GaAs [F-43m], Zn_Ga at the As core of the perfect 60° dislocation, Burgers vector 1/2⟨110⟩, line along ⟨110⟩, glide plane (111), core structure: glide set, with a 5/7 ring and a single period, one defect per 16.0 Å of line by DFT-r2SCAN (remark: not checked against measurements; includes the potential of a charged line, which depends on the cell) -> transition level above the bulk valence band (+1/-1, at the core) 0.37 eV